Computed values

Q: What does LDA give for the (110) surface of rutile SnO2 (space group P42/mnm) (6.7 Å film)?
A: The calculated VBM–CBM gap is 1.08 eV.
When bulk SnO2 (P42/mnm) is measured, the band gap is 3.6 eV (bulk).

Task: estimate the r²SCAN+rVV10 result for a free-standing 2D crystal of rhombohedral In2S4Zn (space group R3m, #160) (1 layer).
Answer: calculated VBM–CBM gap 0.00 eV
Experiment gives bulk In2S4Zn (R3m) a band gap of 2.86 eV (300 K, direct, allowed, optical).

Task: estimate the PBE result for V substituting for Cr in NaCrSe2 (space group R-3m) (1 in 7).
Answer: lattice parameter along the a axis 3.778 angstrom, c-axis length 20.52 angstrom, average of the 6 shortest interatomic distances from the doping site 2.594 angstrom and change in cell volume per atom 0.183 %

Task: estimate the r²SCAN result for monoclinic Al3AsGa2InP5 (space group Cm, #8).
Answer: directionally averaged hole effective mass (harmonic mean) 0.330 mₑ and formation energy referenced to the Cm phases of InGa2Al3As6 and InGa2Al3P6 5.878 meV/atom

Task: estimate the PBE result for a (010)-oriented orthorhombic Al4CuTi surface (space group Amm2, #38) (5.9 Å film).
Answer: work function Φ 4.23 eV

Task: estimate the EAM (force field) result for Ti3Mo4 (space group C2/m).
Answer: mean atomic volume 16.4 A^3/atom

Task: estimate the HSE06 result for a (0001)-oriented hexagonal KMo3S3 surface (space group P63/m, #176) (4.4 Å film).
Answer: ionization energy 4.51 eV

Q: What does SevenNet-l3i5 (machine-learned potential) give for CdHg2ZnS4 (space group Amm2)?
A: The mean atomic volume is 25.0 A^3/atom.

Task: estimate the HSE06@PBE result for a free-standing 2D crystal of hexagonal ordered In0.5Ga0.5S (space group P63mc, #186) (1 layer).
Answer: calculated VBM–CBM gap 2.85 eV

Task: estimate the r²SCAN result for a neutral O vacancy (3-fold site) in MgSO4 (space group Cmcm) (36-atom cell).
Answer: mean outward displacement of first-shell atoms from the defect site -0.119 angstrom and maximum host-atom displacement 0.195 angstrom

Q: What does LDA give for the (0001) surface of Pt2Sn3 (space group P63/mmc) (13.0 Å film) (remark: doubtful: it includes the strain energy of another functional's geometry)?
A: The surface energy per unit area is 0.97 J m-2.

Task: estimate the PBEsol result for a neutral silicon-on-titanium antisite (Si_Ti) (site 1 of 2) in orthorhombic ordered Zr0.25Ti0.75Si2 (space group C222, #21) (24-atom cell).
Answer: density of states within about 0.4 eV of the Fermi energy 0.392 states/eV per atom

Q: What does r²SCAN give for rhombohedral B2Mo?
A: The density of states within about 0.4 eV of the Fermi energy is 0.284 states/eV per atom.

Task: estimate the PBE+SOC result for a (001)-oriented rock-salt PbSe surface (9.2 Å film) (remark: doubtful: the gap is so narrow that the bands may be crossed or inverted).
Answer: calculated VBM–CBM gap 0.14 eV
Experimentally, bulk PbSe (cubic, Fm-3m) has a band gap of 0.28 eV.

Q: What does PBE give for a (11-20) slab of GeTe (about 13 Å thick)?
A: The lattice parameter along the a axis is 4.377 angstrom, the b-axis length is 7.321 angstrom, the mean NN distance is 2.809 angstrom and the separation of the outermost nuclei along the surface normal is 10.81 angstrom.

Q: What does PBE give for gallium-site cadmium (Cd_Ga) in hexagonal AlGaIn2O6 (space group P-6m2, #187) (1 in 4) (remark: doubtful: it includes the strain energy of another functional's geometry)?
A: The ΔE_sub is 3.86 eV.